Computed values

compound & space group & system & theory & result \\
\hline
ordered Ba0.5Ca0.5Al2PbSi & #156 & 1/1 SL & DFT-r2SCAN & calculated energy gap 0.00 eV \\
Y3SiGeF & #115 & 2/2 SL & PET-MAD-S 1.6 (machine-learned potential) & G_VRH 15.55 GPa; modulus of elasticity (Hill average) 43.39 GPa; second-order elastic constant C11 92.87 GPa; second-order elastic constant C12 51.94 GPa; second-order elastic constant C13 59.72 GPa; second-order elastic constant C33 96.13 GPa \\
GaAlP2 & P-4m2 & - & PET-OMAD-S (machine-learned potential) & mean atomic volume 20.3 Å³ per atom \\
MoS2 & - & sheet, two layers, turned 180°, S over Mo & rev-vdW-DF2 & calculated energy gap 1.18 eV \\